Relaxed structures from a DFT study of interstitial O near the interface of SiO2 on 4H-SiC(1-100)

They can include metastable forms and reference structures, such as a clean host or a free molecule. Learned potentials proposed many of the starting structures, and made any amorphous part.

A periodic cell (C80H4O70Si112, charge -1, net moment 1 μB), relaxed in r2SCAN:
266
Lattice="12.3112 0 0 0 10.0772 0 -0.1149 0.7693 25.09" pbc="T T T"
Si 7.629 5.161 0.195
Si 4.546 5.267 0.177
C 7.766 7.067 0.219
C 1.506 7.18 0.247
C 4.617 7.172 0.174
H 3.05 10.023 0.194
Si 1.496 5.288 0.311
Si 10.756 5.143 0.352
C 10.75 7.036 0.374
Si 6.122 2.644 1.085
Si 3.042 2.772 1.119
C 9.165 4.54 1.138
C 6.088 4.556 1.062
Si 6.163 7.744 1.071
Si 3.073 7.751 1.139
Si -0.006 2.651 1.166
Si 9.195 2.694 1.227
C 0 4.536 1.177
C 3.045 4.666 1.19
Si 9.217 7.764 1.196
Si 12.292 7.758 1.182
C 3.035 9.618 1.214
C 12.236 9.636 1.2
C 9.19 9.656 1.158
C 6.137 9.548 1.404
Si 1.498 0.188 2.047
Si 4.574 0.196 2.035
C 1.538 2.082 2.038
C 4.566 2.088 1.992
Si 7.675 0.191 2.072
Si 10.718 0.183 2.087
C 7.648 2.077 2.068
C 10.754 2.079 2.081
Si 3.056 5.24 2.949
Si 6.119 5.191 2.877
Si 9.188 5.208 2.917
Si 12.291 5.197 2.949
C 3.061 7.128 2.932
C 6.156 7.084 2.883
C 12.293 7.098 2.948
C 9.215 7.105 2.952
Si 1.521 2.699 3.818
Si 4.582 2.695 3.786
Si 7.66 2.692 3.823
Si 10.749 2.697 3.837
C 1.518 4.589 3.848
C 4.591 4.583 3.813
C 7.656 4.579 3.809
C 10.736 4.586 3.823
Si 1.52 7.74 3.828
Si 4.611 7.742 3.792
Si 7.67 7.729 3.814
Si 10.753 7.728 3.836
C 1.501 9.628 3.833
C 4.584 9.632 3.836
C 7.681 9.617 3.856
C 10.739 9.616 3.854
Si 3.046 0.175 4.713
Si 6.129 0.176 4.707
Si 9.209 0.174 4.738
Si 12.281 0.177 4.723
C -0.023 2.075 4.718
C 3.052 2.071 4.704
C 6.12 2.07 4.694
C 9.208 2.071 4.725
Si 1.511 5.218 5.618
Si 4.594 5.215 5.584
Si 7.665 5.216 5.586
Si 10.742 5.218 5.598
C 1.515 7.113 5.617
C 4.601 7.112 5.585
C 7.675 7.109 5.599
C 10.751 7.11 5.616
Si -0.031 2.699 6.488
Si 3.048 2.696 6.472
Si 6.128 2.694 6.458
Si 9.213 2.697 6.494
C 3.056 4.587 6.502
C 6.125 4.582 6.471
C 9.21 4.587 6.49
C 12.273 4.589 6.505
Si -0.028 7.735 6.506
Si 3.062 7.733 6.489
Si 6.138 7.735 6.477
Si 9.212 7.735 6.495
C -0.029 9.623 6.505
C 3.045 9.622 6.496
C 6.135 9.623 6.489
C 9.218 9.623 6.514
C 4.592 2.069 7.334
C 1.501 2.072 7.366
C 7.667 2.071 7.361
C 10.754 2.08 7.405
Si 1.507 10.254 7.383
Si 4.592 10.25 7.359
Si 7.675 10.254 7.376
Si 10.754 10.258 7.402
Si 6.126 5.215 8.237
Si 3.057 5.214 8.286
Si 9.211 5.22 8.267
Si 12.265 5.218 8.286
C -0.035 7.111 8.297
C 3.064 7.109 8.28
C 6.148 7.108 8.253
C 9.215 7.113 8.277
Si 1.49 2.69 9.134
Si 4.596 2.696 9.085
Si 7.666 2.699 9.127
C 7.659 4.587 9.105
Si 4.625 7.723 9.149
C 4.599 9.608 9.131
Si 10.754 2.705 9.192
C 1.492 4.58 9.158
C 4.611 4.585 9.175
C 10.73 4.597 9.219
Si 1.516 7.735 9.162
Si 7.678 7.74 9.158
Si 10.733 7.741 9.191
C 1.502 9.622 9.167
C 7.683 9.625 9.154
C 10.759 9.63 9.186
C 3.056 2.04 9.923
C 6.112 2.062 9.969
C 9.199 2.072 10.031
Si 3.063 10.219 10.016
Si 6.131 10.255 10.002
C -0.012 2.09 10.118
Si -0.021 10.263 10.094
Si 9.219 10.265 10.055
Si 1.486 5.228 10.925
Si 7.65 5.227 10.851
C 1.52 7.119 10.943
C 4.667 7.106 10.939
C 7.684 7.125 10.946
Si 4.65 5.212 10.988
Si 10.721 5.25 11.025
C 10.715 7.143 11.003
Si 3.039 2.692 11.621
Si 6.07 2.668 11.721
Si 9.212 2.678 11.802
C 3.036 4.581 11.754
C 9.124 4.554 11.783
Si 3.113 7.69 11.784
Si -0.028 7.756 11.821
Si 6.177 7.794 11.841
C 3.077 9.561 11.802
C 6.14 9.668 11.772
C 9.224 9.686 11.848
Si -0.013 2.747 11.935
C 6.21 4.541 11.865
C -0.043 4.642 11.935
Si 9.178 7.809 11.885
C -0.017 9.619 11.893
C 4.518 2.083 12.602
C 7.606 2.108 12.64
C 1.614 2.042 12.657
C 10.737 2.08 12.726
Si 1.571 10.213 12.697
Si 4.594 10.269 12.663
Si 7.651 10.32 12.684
Si 10.764 10.284 12.804
O 8.7 4.936 13.156
O 3.282 6.921 13.241
O 12.239 7.096 13.324
Si 7.156 4.441 13.531
Si 2.99 5.329 13.46
O 6.386 7.488 13.47
O 8.977 7.554 13.518
Si 0.08 5.497 13.623
H 10.668 2.472 13.751
O 7.311 2.828 13.894
O 2.124 2.514 13.959
Si 3.768 2.768 14.138
H 4.628 9.812 14.068
O 1.562 5.239 14.202
O 1.728 9.704 14.226
O 7.612 9.711 14.199
O 4.006 4.397 14.332
Si 7.659 8.081 14.35
O 10.827 9.824 14.377
O 11.375 5.071 14.8
O 6.646 5.119 14.868
O 4.201 2.078 15.504
Si 1.765 8.996 15.676
O 2.795 7.737 15.758
O 7.653 7.8 15.94
Si 11.188 9.402 15.908
O 0.24 8.515 15.969
Si 11.324 4.671 16.37
Si 6.109 5.165 16.392
O 5.079 6.418 16.449
O 11.013 3.083 16.456
O 9.961 8.646 16.599
O 2.284 10.106 16.748
O 11.508 0.606 16.82
Si 3.995 7.532 16.848
Si 4.194 2.843 16.936
O 5.482 3.79 16.961
O 2.951 3.866 17.1
O 0.443 4.925 17.126
O 10.114 5.449 17.081
O 4.625 9.036 17.099
O 7.42 5.277 17.275
Si 8.511 8.34 17.254
Si 11.693 2.03 17.485
O 0.937 2.42 17.703
Si 3.585 10.155 17.733
Si 1.524 3.927 17.841
O 4.166 1.577 17.945
O 7.793 9.639 17.947
Si 8.799 5.521 18.031
O 3.279 7.101 18.237
O 8.684 7.134 18.357
O 11.04 2.159 18.944
O 8.9 4.343 19.145
O 3.164 9.593 19.19
O 1.777 4.343 19.376
Si 8.028 10.222 19.489
Si 3.343 8.022 19.578
O 9.605 9.789 19.611
O 7.924 1.797 19.709
O 4.817 7.807 20.177
Si 8.526 3.243 20.334
O 11.699 8.169 20.384
O 7.037 9.318 20.442
O 2.087 7.601 20.471
Si 11.262 2.174 20.553
Si 10.67 9.39 20.756
Si 1.195 4.349 20.887
O 0.176 3.103 21.035
O 11.541 0.654 21.051
O 9.878 2.778 21.115
O 0.386 5.751 21.084
Si 0.621 7.356 21.097
Si 6.113 8.127 21.094
O 6.918 6.727 21.283
O 7.816 4.247 21.416
O 2.433 4.149 21.938
O 9.67 9.009 21.957
O 5.901 2.072 22.06
Si 7.8 5.68 22.167
O 9.244 6.46 22.354
O 5.51 8.469 22.541
O 0.682 7.92 22.595
Si 9.372 7.919 23.079
O 2.991 9.056 23.185
Si 6.167 1.605 23.494
Si 2.765 4.494 23.483
O 7.704 0.944 23.746
O 7.326 5.483 23.72
Si 1.456 8.825 23.668
Si 4.543 9.024 23.692
O 0.781 10.32 23.702
O 4.105 5.412 23.758
O 10.505 0.88 23.897
O 1.476 5.41 23.908
O 8.002 8.256 23.925
H 10.697 5.493 24.033
O 10.663 8.132 24.047
O 5.099 10.494 24.061
Si 11.983 1.043 24.571
Si 9.047 1.223 24.558
O 2.864 3.251 24.566
O 6.042 2.755 24.711
O -0.082 2.661 24.778
O 9.11 2.843 24.817

A periodic cell (C80H4O70Si112), relaxed in r2SCAN:
266
Lattice="12.3112 0 0 0 10.0772 0 -0.1149 0.7693 25.09" pbc="T T T"
C 4.611 7.196 0.134
Si 4.546 5.26 0.156
Si 7.689 5.262 0.16
C 7.793 7.137 0.175
C 1.493 7.181 0.23
H 3.051 10.017 0.188
Si 10.775 5.161 0.338
Si 1.488 5.298 0.308
C 10.757 7.048 0.363
Si 6.399 2.818 0.79
O 4.843 2.365 0.914
C 6.162 4.653 0.997
Si 6.166 7.81 1.027
Si 2.919 2.76 1.143
C 9.18 4.559 1.11
Si 3.053 7.744 1.121
C 6.148 9.725 1.133
Si 9.222 2.705 1.209
Si 12.253 2.655 1.162
C -0.002 4.541 1.17
C 3.047 4.661 1.186
Si 9.237 7.787 1.191
Si 12.291 7.764 1.182
C 3.019 9.594 1.201
C 12.23 9.638 1.196
C 9.205 9.671 1.187
Si 1.48 0.191 2.047
C 1.429 2.078 2.047
C 7.629 2.117 2.02
Si 4.538 0.13 2.076
Si 7.658 0.215 2.067
Si 10.726 0.195 2.104
C 10.726 2.09 2.089
C 4.263 1.968 2.195
Si 6.138 5.224 2.846
C 6.156 7.132 2.831
Si 3.052 5.24 2.945
Si 9.197 5.222 2.906
Si 12.293 5.202 2.946
C 3.058 7.127 2.917
C 9.216 7.119 2.937
C 12.293 7.104 2.942
Si 1.5 2.699 3.82
Si 4.574 2.729 3.848
Si 7.641 2.722 3.804
Si 10.739 2.711 3.844
C 1.518 4.59 3.843
C 4.609 4.612 3.794
C 7.657 4.605 3.788
C 10.736 4.598 3.816
Si 1.52 7.745 3.825
Si 4.607 7.728 3.793
Si 7.668 7.749 3.796
Si 10.755 7.738 3.834
C 1.5 9.633 3.829
C 4.592 9.597 3.841
C 7.667 9.643 3.829
C 10.738 9.627 3.858
Si 3.046 0.176 4.712
Si 6.124 0.187 4.709
Si 9.201 0.191 4.729
Si 12.28 0.186 4.731
C 3.037 2.075 4.717
C 6.124 2.084 4.699
C 9.188 2.089 4.707
C 12.273 2.083 4.725
Si 1.51 5.224 5.617
Si 4.599 5.225 5.585
Si 7.664 5.232 5.578
Si 10.741 5.23 5.597
C 1.515 7.119 5.609
C 4.603 7.112 5.581
C 7.67 7.127 5.578
C 10.749 7.12 5.608
Si 3.038 2.701 6.483
Si 6.133 2.704 6.468
Si 9.203 2.709 6.489
Si 12.273 2.708 6.493
C 3.058 4.592 6.494
C 6.129 4.592 6.465
C 9.205 4.6 6.479
C 12.271 4.598 6.5
Si -0.028 7.743 6.504
Si 3.061 7.738 6.487
Si 6.137 7.746 6.473
Si 9.209 7.748 6.487
C -0.031 9.631 6.504
C 3.046 9.627 6.49
C 6.134 9.634 6.483
C 9.211 9.637 6.5
C 4.591 2.078 7.331
C 1.493 2.079 7.369
C 7.667 2.081 7.363
C 10.744 2.091 7.399
Si 1.505 10.262 7.384
Si 4.591 10.259 7.359
Si 7.672 10.265 7.376
Si 10.749 10.269 7.398
Si 6.126 5.226 8.236
C 6.148 7.118 8.245
Si 3.057 5.222 8.283
Si 9.209 5.231 8.263
Si 12.264 5.228 8.285
C -0.036 7.12 8.291
C 3.064 7.116 8.274
C 9.212 7.125 8.266
Si 1.486 2.699 9.136
Si 4.595 2.705 9.085
Si 7.666 2.709 9.13
C 7.659 4.597 9.101
Si 4.624 7.732 9.146
C 4.598 9.617 9.127
C 7.682 9.635 9.149
Si 10.749 2.716 9.191
C 1.492 4.589 9.153
C 4.612 4.594 9.169
C 10.728 4.608 9.213
Si 1.515 7.744 9.158
Si 7.678 7.75 9.155
Si 10.732 7.751 9.186
C 1.502 9.63 9.163
C 10.756 9.64 9.179
C 3.054 2.049 9.92
C 6.111 2.071 9.966
C 9.197 2.081 10.03
Si 3.062 10.228 10.015
Si 6.13 10.265 10.001
C -0.017 2.1 10.115
Si -0.024 10.273 10.09
Si 9.217 10.275 10.053
Si 7.65 5.237 10.85
Si 1.486 5.237 10.922
C 1.521 7.128 10.937
C 4.667 7.114 10.933
C 7.683 7.135 10.941
Si 4.651 5.221 10.985
Si 10.72 5.26 11.022
C 10.714 7.153 10.996
Si 3.038 2.701 11.618
Si 6.069 2.678 11.72
C 3.036 4.589 11.749
Si 9.211 2.688 11.803
C 9.124 4.564 11.78
Si 3.112 7.699 11.78
Si -0.028 7.767 11.814
Si 6.176 7.802 11.836
C 3.076 9.57 11.8
C 6.14 9.676 11.769
C 9.222 9.695 11.844
Si -0.015 2.757 11.934
C 6.209 4.551 11.862
C -0.043 4.652 11.931
Si 9.178 7.818 11.881
C -0.019 9.629 11.887
C 4.517 2.09 12.597
C 7.605 2.118 12.638
C 1.613 2.051 12.654
C 10.736 2.09 12.725
Si 1.569 10.223 12.694
Si 4.593 10.277 12.659
Si 7.65 10.329 12.681
Si 10.763 10.293 12.798
O 8.7 4.946 13.152
O 3.284 6.927 13.236
O 12.244 7.11 13.317
Si 7.157 4.45 13.528
Si 2.992 5.336 13.457
O 6.384 7.494 13.466
O 8.976 7.562 13.514
Si 0.083 5.511 13.617
H 10.667 2.479 13.751
O 7.309 2.837 13.892
O 2.125 2.523 13.956
Si 3.769 2.775 14.131
H 4.627 9.82 14.064
O 1.564 5.248 14.199
O 1.722 9.72 14.226
O 7.611 9.719 14.196
O 4.008 4.403 14.329
Si 7.657 8.089 14.342
O 10.823 9.827 14.369
O 11.377 5.097 14.799
O 6.656 5.127 14.871
O 4.207 2.077 15.494
O 2.794 7.745 15.744
Si 1.76 9.002 15.67
O 7.651 7.811 15.937
Si 11.189 9.412 15.898
O 0.236 8.519 15.967
O 11.021 3.102 16.442
Si 11.332 4.691 16.363
Si 6.112 5.169 16.389
O 5.082 6.421 16.449
O 9.956 8.676 16.606
O 11.519 0.62 16.802
Si 3.994 7.536 16.829
O 2.279 10.104 16.754
Si 4.197 2.846 16.921
O 5.487 3.792 16.963
O 2.953 3.867 17.08
O 0.448 4.94 17.129
O 10.121 5.462 17.084
O 4.627 9.039 17.089
Si 8.506 8.355 17.244
O 7.419 5.277 17.285
Si 11.697 2.044 17.465
O 0.935 2.435 17.715
Si 3.589 10.158 17.723
Si 1.533 3.939 17.829
O 4.17 1.583 17.941
Si 8.803 5.543 18.021
O 7.777 9.646 17.959
O 3.269 7.108 18.219
O 8.68 7.152 18.353
O 11.021 2.166 18.92
O 8.91 4.374 19.159
O 3.194 9.599 19.194
O 1.817 4.355 19.364
Si 8.035 10.219 19.491
Si 3.357 8.021 19.558
O 9.612 9.809 19.598
O 7.9 1.8 19.774
O 4.846 7.791 20.135
Si 8.572 3.256 20.319
O 11.731 8.176 20.308
Si 11.286 2.174 20.52
O 2.121 7.601 20.483
O 7.038 9.336 20.474
Si 10.707 9.389 20.71
Si 1.207 4.357 20.861
O 11.57 0.655 21.016
O 0.197 3.104 20.996
O 9.91 2.785 21.108
O 0.396 5.757 21.055
Si 0.633 7.362 21.058
Si 6.135 8.085 21.062
O 6.964 6.696 21.226
O 7.8 4.195 21.435
O 2.422 4.141 21.942
O 9.723 8.988 21.918
Si 7.841 5.67 22.14
O 9.287 6.441 22.309
O 5.506 8.352 22.524
O 0.628 7.942 22.554
Si 9.421 7.904 23.04
O 2.953 8.998 23.11
Si 2.694 4.485 23.5
Si 1.422 8.809 23.642
Si 4.493 8.961 23.602
O 7.367 5.521 23.699
O 0.804 10.329 23.702
O 5.016 10.53 23.704
O 7.738 0.766 23.835
O 4.098 5.322 23.774
O 10.53 0.834 23.874
O 1.463 5.485 23.877
O 8.039 8.243 23.864
H 10.715 5.511 24.019
O 10.686 8.133 24.035
O 6.417 2.783 24.45
Si 6.267 1.139 24.477
Si 11.999 1.042 24.57
Si 9.119 1.18 24.591
O 2.642 3.246 24.581
O 12.168 2.666 24.771
O 9.143 2.805 24.809

A periodic cell (C80H4O70Si112), relaxed in r2SCAN:
266
Lattice="12.3112 0 0 0 10.0772 0 -0.1149 0.7693 25.09" pbc="T T T"
Si 4.539 5.287 0.188
C 1.499 7.194 0.243
C 4.62 7.203 0.158
H 3.045 10.045 0.185
Si 1.481 5.303 0.323
C 7.748 7.144 0.306
Si 10.741 5.154 0.356
Si 7.583 5.257 0.365
C 10.726 7.043 0.354
Si 3.025 2.796 1.14
C 6.05 4.579 1.146
Si 3.064 7.775 1.133
Si 6.146 7.806 1.102
Si 6.089 2.7 1.181
Si 9.18 2.709 1.241
Si 12.294 2.664 1.165
C 9.145 4.558 1.15
C 12.294 4.55 1.181
C 3.034 4.689 1.199
Si 9.228 7.795 1.229
Si 12.277 7.772 1.167
C 3.045 9.643 1.208
C 6.159 9.681 1.188
C 9.197 9.682 1.201
C 12.235 9.651 1.2
Si 1.499 0.206 2.049
Si 4.586 0.222 2.044
C 1.524 2.1 2.042
C 4.541 2.115 2.034
Si 7.665 0.207 2.11
Si 10.729 0.207 2.108
C 7.635 2.1 2.09
C 10.744 2.102 2.085
Si 6.091 5.229 2.935
Si 9.183 5.232 2.946
C 6.14 7.13 2.89
C 12.281 7.116 2.937
C 3.057 7.152 2.926
Si 12.28 5.215 2.955
Si 3.043 5.264 2.961
C 9.215 7.127 2.972
Si 1.51 2.72 3.827
Si 4.564 2.723 3.822
Si 7.653 2.721 3.849
Si 10.743 2.718 3.848
C 4.57 4.612 3.843
C 7.645 4.61 3.829
C 10.729 4.604 3.831
Si 10.754 7.748 3.85
Si 1.512 7.76 3.825
Si 4.598 7.767 3.806
Si 7.665 7.751 3.831
C 1.5 9.648 3.829
C 4.592 9.655 3.822
C 1.507 4.61 3.851
C 7.669 9.638 3.863
C 10.739 9.637 3.864
Si 3.045 0.197 4.711
Si 6.123 0.2 4.722
Si 9.206 0.195 4.746
Si 12.282 0.198 4.732
C 3.038 2.092 4.716
C 6.111 2.094 4.707
C 9.202 2.093 4.731
C 12.281 2.095 4.722
Si 1.505 5.238 5.626
Si 4.582 5.24 5.609
Si 7.661 5.239 5.608
Si 10.739 5.238 5.611
C 1.512 7.133 5.611
C 4.596 7.136 5.591
C 7.67 7.13 5.605
C 10.752 7.128 5.621
Si 3.04 2.716 6.485
Si 6.124 2.716 6.474
Si 9.21 2.717 6.505
Si 12.277 2.718 6.496
C 3.049 4.606 6.51
C 6.12 4.604 6.481
C 9.207 4.606 6.497
C 12.269 4.607 6.509
Si -0.026 7.754 6.511
Si 3.057 7.754 6.493
Si 6.134 7.757 6.485
Si 9.211 7.755 6.501
C -0.029 9.641 6.506
C 3.047 9.642 6.489
C 6.132 9.644 6.491
C 9.214 9.643 6.513
C 4.588 2.088 7.339
C 1.496 2.089 7.37
C 7.665 2.091 7.367
C 10.751 2.098 7.407
Si 1.508 10.272 7.383
Si 4.59 10.27 7.364
Si 7.672 10.274 7.381
Si 10.752 10.277 7.403
Si 6.127 5.234 8.248
Si 3.057 5.232 8.292
Si 9.212 5.237 8.276
Si 12.266 5.235 8.292
C -0.031 7.128 8.295
C 3.064 7.126 8.278
C 6.148 7.126 8.252
C 9.216 7.13 8.275
Si 1.491 2.705 9.138
Si 4.597 2.713 9.092
Si 7.666 2.717 9.136
C 7.66 4.603 9.112
Si 4.626 7.741 9.148
C 4.601 9.625 9.129
Si 10.754 2.721 9.196
C 1.496 4.595 9.155
C 4.613 4.602 9.176
C 10.731 4.612 9.22
Si 1.519 7.752 9.163
Si 7.68 7.757 9.157
Si 10.737 7.757 9.188
C 1.507 9.637 9.161
C 7.683 9.642 9.152
C 10.759 9.646 9.18
C 3.057 2.056 9.924
C 6.113 2.078 9.974
C 9.199 2.088 10.034
Si 3.067 10.236 10.013
Si 6.133 10.271 10.006
C -0.011 2.101 10.113
Si -0.019 10.275 10.084
Si 9.219 10.282 10.052
Si 1.499 5.24 10.916
Si 7.655 5.241 10.86
C 1.528 7.131 10.941
C 4.673 7.119 10.931
C 7.689 7.139 10.938
Si 4.658 5.226 10.988
Si 10.727 5.263 11.025
C 10.722 7.156 10.992
Si 3.045 2.706 11.623
Si 6.073 2.68 11.729
Si 9.215 2.691 11.809
C 3.047 4.594 11.75
C 9.129 4.569 11.793
Si 3.122 7.706 11.779
Si -0.023 7.764 11.817
Si 6.182 7.805 11.831
C 3.084 9.576 11.793
C 6.144 9.679 11.774
C 9.226 9.699 11.837
Si -0.007 2.757 11.927
C -0.025 4.649 11.907
C 6.214 4.555 11.871
Si 9.188 7.822 11.866
C -0.011 9.628 11.875
C 4.521 2.093 12.608
C 7.61 2.117 12.649
C 1.617 2.055 12.652
C 10.744 2.089 12.72
Si 1.574 10.227 12.677
Si 4.596 10.28 12.662
Si 7.657 10.327 12.686
Si 10.771 10.292 12.778
O 8.7 4.942 13.167
O 3.31 6.937 13.233
O 12.234 7.089 13.314
Si 7.155 4.451 13.541
Si 3.015 5.346 13.453
O 6.397 7.479 13.455
O 8.997 7.551 13.493
Si 0.111 5.487 13.582
H 10.681 2.474 13.748
O 7.308 2.836 13.901
O 2.121 2.526 13.957
Si 3.765 2.779 14.142
H 4.627 9.817 14.066
O 1.587 5.266 14.188
O 1.727 9.705 14.199
O 7.624 9.697 14.195
O 4.016 4.406 14.334
Si 7.678 8.065 14.321
O 10.837 9.797 14.336
O 11.426 4.945 14.717
O 6.642 5.123 14.884
O 4.178 2.091 15.518
Si 1.78 8.992 15.641
O 2.833 7.753 15.724
O 7.696 7.742 15.902
O 0.264 8.486 15.937
Si 11.224 9.389 15.857
Si 11.348 4.656 16.302
Si 6.109 5.162 16.408
O 10.985 3.095 16.522
O 5.09 6.423 16.506
O 9.996 8.665 16.576
O 11.575 0.616 16.72
O 2.281 10.118 16.703
O 10.121 5.542 16.837
Si 4.182 2.854 16.948
Si 3.986 7.535 16.857
O 5.484 3.784 16.979
O 2.963 3.905 17.134
O 0.44 4.938 17.103
Si 8.556 8.296 17.195
O 4.605 9.037 17.158
O 7.422 5.249 17.301
Si 11.728 2.003 17.459
O 0.958 2.437 17.673
Si 3.541 10.167 17.729
Si 1.518 3.95 17.836
Si 8.883 5.509 17.873
O 7.789 9.574 17.871
O 4.136 1.584 17.962
O 3.191 7.106 18.209
O 8.76 7.096 18.302
O 9.192 4.235 18.849
O 11.114 1.981 18.941
O 3.035 9.612 19.169
O 1.728 4.337 19.39
Si 8.002 10.182 19.383
O 7.931 1.771 19.521
Si 3.215 8.037 19.541
O 9.552 9.736 19.609
Si 8.651 3.2 20.008
O 4.693 7.863 20.148
O 1.974 7.582 20.439
O 11.586 8.089 20.422
O 6.924 9.398 20.36
Si 11.273 2.083 20.547
Si 10.572 9.32 20.787
Si 1.158 4.305 20.904
O 7.76 4.25 20.87
O 9.866 2.755 20.992
O 0.179 3.018 21.05
O 6.891 6.758 20.983
Si 6.043 8.145 20.975
O 0.33 5.693 21.128
Si 0.536 7.304 21.112
O 11.448 10.653 21.126
Si 7.698 5.597 21.773
O 9.52 8.923 21.944
O 2.408 4.128 21.959
O 9.036 6.377 22.351
O 5.519 8.376 22.486
O 0.613 7.893 22.602
O 6.959 4.855 23.054
Si 9.239 7.841 23.086
O 2.951 8.956 23.108
Si 2.732 4.505 23.504
Si 1.42 8.796 23.648
Si 4.499 8.927 23.6
O 0.774 10.309 23.695
O 4.078 5.421 23.775
O 4.971 10.498 23.752
O 7.637 0.936 23.881
O 10.49 0.862 23.905
O 1.447 5.421 23.919
O 6.947 6.058 23.871
H 10.66 5.476 24.044
O 10.576 8.045 24.004
O 7.97 8.326 24.012
Si 11.984 1.045 24.57
Si 6.162 1.136 24.579
Si 9.068 1.219 24.616
O 2.85 3.262 24.585
O -0.099 2.666 24.774
O 5.937 2.741 24.79
O 9.09 2.843 24.829
